First-principles data

According to PBEsol on HSE06 geometries, the Zn-N pair (Zn_Sn–N_O) in rutile O2Sn (charge +2, spin 1/2, about C1 symmetry, nucleus: Sn with 6 O at 2.02 to 2.14 Å, 3.18 Å from the atom with the most spin) (remark: the isotropic part lacks core polarization) has a Fermi contact term of the ¹¹⁹Sn hyperfine interaction of 50.7 MHz and an anisotropic ¹¹⁹Sn hyperfine coupling constant b (A∥ = a + 2b) of 1.72 MHz.